First-principles data

According to HSE06, mercury replacing indium (HgIn) in rhombohedral InAl6Sb7 in R3m (site fraction 1/4) has a computed E_gap (HOMO-LUMO) of 0.000 eV.